Computed values

MoO2* dissociation to MoO* + O* on Si/Mo(321) with 16.2 Si atoms/nm², slab area 1.11 × 10⁻¹⁴ cm² per cell; harmonic transition-state theory on r2SCAN+rVV10//rev-vdW-DF2 (remark: the same calculation in rev-vdW-DF2 missed its lab check on clean surfaces' barriers; the barrier may be far too high, as the path may not begin at the reactant's lowest pose; the saddle has no imaginary mode on a rigid slab); log₁₀(k_−1/s⁻¹), reverse step, per site with θ = 1 for each reacting adsorbate, T = 300 °C: -1.2
reaction Ti(N(CH3)2)(Cp)* → Ti(N(CH3)2)* + (Cp)* on Si-terminated C54-TiSi2(111); harmonic transition-state theory on RPBE//rev-vdW-DF2 (remark: the surface itself rearranges; no saddle, and the path may rise further); log₁₀(k_−1/s⁻¹), reverse step, per site with θ = 1 for each reacting adsorbate, T = 300 °C: 0.8